Calculated properties

With HSE06, we obtain for a rhenium-for-tungsten substitution in beta-tungsten monoboride (Cmcm) (1 of 14 replaced) a density of states within about 0.4 eV of the Fermi level of 0.303 states/eV per atom.
With r2SCAN, we obtain for monoclinic ScNaNb2O7 (C2) a calculated band gap of 4.3 eV.
Calculations on a neutral C vacancy (next to 3 Hf and 3 Mo) in Hf4MoC3N2 (R-3m) (30-atom cell, from the pure elements) with PBEsol yield a defect formation energy of 0.4 eV.
With r2SCAN+D4, we obtain for a neutral Al vacancy in Sr3AlO4H (I4/mcm) (36-atom cell) a net spin moment of the cell of 3 μB and a largest spin moment on one atom of 0.721 μB.
Calculations on tetragonal ordered Ba2.5Ca0.5Mg2 (P4/mmm) with PBEsol (remark: without LO-TO splitting) yield a top optical phonon of 160 cm⁻¹.
Calculations on a nanosheet of ordered PtS0.75Se1.25 with r2SCAN yield a calculated widest gap near the Fermi level of 1.671 eV and a calculated gap between filled and empty levels of 1.671 eV.
With r2SCAN+rVV10, we obtain for a neutral Fe vacancy (next to 9 Fe and 3 Ni) in Fe2CoNi (Cm) (36-atom cell, from the pure elements) (remark: doubtful: it includes the strain energy of another functional's geometry) a defect formation energy of 1.8 eV.
With r2SCAN, we obtain for a neutral hydrogen interstitial defect in trigonal LaNiO6At (P312) (periodic cell with 27 atoms) a largest shift of a host atom of 0.038 Å.
With PET-OMat-S (machine-learned potential), we obtain for a europium-for-strontium substitution in tetragonal SrLa4 (I4/mmm) (1 of 5 replaced) a substitution energy of -0.1 eV.
Calculations on orthorhombic Cu4Pd2AuSn (Amm2) with PBEsol yield a density of states within about 0.4 eV of the Fermi level of 0.342 states/eV per atom and an energy of mixing from Cu6AuSn and Pd6AuSn in the P-6m2 structure of -70.74 meV/atom.
Calculations on Mg2Zn3SSe4 (Cm) with r2SCAN yield a hole mass (harmonic mean over directions) of 0.444 m_e.
With PBEsol+DMFT, we obtain for IrCoNi2Al4 (R-3m) a largest lasting moment of a d shell in the paramagnet of 0.381 μB and a largest instantaneous moment of a d shell of 1.346 μB.